First-principles data

| crystal | symmetry | system | theory | remark | result |
|---|---|---|---|---|---|
| Nb3WMo2 | Imma | (001) surface, 13.6 Å film | r2SCAN+SOC | - | DOS within ~0.2 eV of E$_F$ 0.822 states/eV per atom |
| Co$_2$Ni$_3$Al$_2$ | C2/m, monoclinic | - | PBEsol+SOC | - | DOS within ~0.2 eV of E$_F$ 0.914 states/eV per atom; maximum spin magnetic moment on a single atom 1.278 μB; maximum absolute site-resolved orbital moment m$_{orb}$ 0.068 μB |
| Sc$_2$PdCuAl$_4$ | Amm2, orthorhombic | - | OFR2 | - | DOS within ~0.2 eV of E$_F$ 0.309 states/eV per atom |
| MoNi$_2$Zn | - | (110) thin film, ≈7-Å-thick layer | HISS | - | DOS within ~0.2 eV of E$_F$ 0.401 states/eV per atom |
| MnCoGa(110) slab | I4mm, tetragonal | 8.3 Å thick film | HSEsol | doubtful: the run may have ended in a false, metastable or unconverged electronic or spin state | DOS within ~0.2 eV of E$_F$ 0.234 states/eV per atom; spin polarisation near the Fermi level 23.01 %; maximum spin magnetic moment on a single atom 3.928 μB |
| Rh$_2$AgGa$_2$(100) slab | P4/mbm, tetragonal | 7.1 Å thick film | DFT-PBEsol | - | DOS within ~0.2 eV of E$_F$ 0.530 states/eV per atom |
| Cu3In2 | P-3m1 | - | DFT (LDA) | - | DOS within ~0.2 eV of E$_F$ 0.240 states/eV per atom |
| TaWC2 | P-6m2 | - | HSEsol | - | DOS within ~0.2 eV of E$_F$ 0.347 states/eV per atom |
| Sc$_4$RhGa$_3$ | P4/mmm, tetragonal | - | DFT-HSE06 | - | DOS within ~0.2 eV of E$_F$ 0.340 states/eV per atom |
| Hf6Sn2Ge | - | (10-10) film, about 13 Å thick (on the ordered crystal's own axes), with Zn for the outermost Sn | DFT-r2SCAN | - | DOS within ~0.2 eV of E$_F$ 0.973 states/eV per atom |
| YRhAl$_4$Ge$_2$ | R-3m, rhombohedral | - | HSEsol | - | DOS within ~0.2 eV of E$_F$ 0.188 states/eV per atom |
| Ti4AlSnC2 | P-6m2 | (11-20) surface, 7.7 Å film | DFT (LDA) | - | DOS within ~0.2 eV of E$_F$ 0.670 states/eV per atom |
| Ag$_7$In$_3$(100) slab | C2/m, monoclinic | 21.9 Å thick film | DFT-HSE06 | - | DOS within ~0.2 eV of E$_F$ 0.259 states/eV per atom |
| LaYGe$_3$(001) slab | Cmcm, orthorhombic | 8.0 Å thick film | DFT (LDA) | doubtful | DOS within ~0.2 eV of E$_F$ 0.594 states/eV per atom |
| Li$_3$In$_2$(10-11) slab | R-3m, rhombohedral | 3.9 Å thick film | DFT-r2SCAN | - | DOS within ~0.2 eV of E$_F$ 0.638 states/eV per atom |
| CoMoAs2 | P63/mmc | (10-10) surface, 5.9 Å film | r2SCAN+rVV10 | - | DOS within ~0.2 eV of E$_F$ 0.741 states/eV per atom |
| Y$_2$PtSi(010) slab | Amm2, orthorhombic | 7.9 Å thick film | TASK | - | DOS within ~0.2 eV of E$_F$ 0.582 states/eV per atom |
| TiAlV$_2$C$_4$(010) slab | C2/m, monoclinic | 4.4 Å thick film | HSEsol | doubtful: the cells may differ in a second way, such as a distortion that only some of them made, so their differences needn't come from the stated change | DOS within ~0.2 eV of E$_F$ 0.112 states/eV per atom |
| YbHgSn(11-20) slab | P6$_3$mc, hexagonal | 9.6 Å thick film | DFT-r2SCAN | doubtful: the cells may differ in a second way, such as a distortion that only some of them made, so their differences needn't come from the stated change | DOS within ~0.2 eV of E$_F$ 0.488 states/eV per atom |
| PtAu$_5$Ag$_4$(101) slab | P4/mmm, tetragonal | 11.3 Å thick film | DFT-PBEsol | doubtful | DOS within ~0.2 eV of E$_F$ 0.429 states/eV per atom |
| Zr$_2$TaFe | - | (110) thin film, thickness of about 9 Å, with substitution of the outermost Fe by Co | HSEsol | - | DOS within ~0.2 eV of E$_F$ 0.547 states/eV per atom |
| Pt2AgCu4 | R3m | (11-20) surface, 6.7 Å film | DFT-r2SCAN | - | DOS within ~0.2 eV of E$_F$ 0.479 states/eV per atom |
| Sc$_3$Mo$_4$ | I4/mmm, tetragonal | - | AM05 | - | DOS within ~0.2 eV of E$_F$ 1.003 states/eV per atom |
| Mg$_2$ScSn$_3$(100) slab | Cmmm, orthorhombic | 4.5 Å thick film | DFT-HSE06 | doubtful | DOS within ~0.2 eV of E$_F$ 0.626 states/eV per atom |
| VSn$_2$S$_2$Se$_4$ | Cm, monoclinic | - | HSE06+D3(BJ) | - | DOS within ~0.2 eV of E$_F$ 0.131 states/eV per atom; spin polarisation near the Fermi level 83.70 %; maximum spin magnetic moment on a single atom 1.526 μB |
| Zr2SeTe3 | Pm | sheet, 1 layer | MS1 | - | DOS within ~0.2 eV of E$_F$ 0.197 states/eV per atom |
| Sc$_2$SiSe(11-20) slab | R-3m, rhombohedral | 7.6 Å thick film | DFT-PBEsol | - | DOS within ~0.2 eV of E$_F$ 0.477 states/eV per atom |
| IrRh$_8$(001) slab | I4/mmm, tetragonal | 3.8 Å thick film | DFT (LDA) | - | DOS within ~0.2 eV of E$_F$ 2.211 states/eV per atom |
| TaRu$_2$Ge | - | (100) thin film, ≈8-Å-thick layer with the outermost Ru substituted by Fe, indices in the ordered crystal's lattice basis | DFT-PBEsol | - | DOS within ~0.2 eV of E$_F$ 0.773 states/eV per atom; spin polarisation near the Fermi level -54.81 %; maximum spin magnetic moment on a single atom 1.626 μB |
| Sc$_4$Ni$_2$ZnGa(10-10) slab | R-3m, rhombohedral | 5.3 Å thick film | DFT-PBEsol | - | DOS within ~0.2 eV of E$_F$ 0.944 states/eV per atom |
| Sc$_2$ZrN$_3$(10-10) slab | P-3m1, trigonal | 11.0 Å thick film | optB88-vdW | - | DOS within ~0.2 eV of E$_F$ 0.257 states/eV per atom |
| AuSn | Pnma, orthorhombic | - | DFT (LDA) | - | DOS within ~0.2 eV of E$_F$ 0.456 states/eV per atom |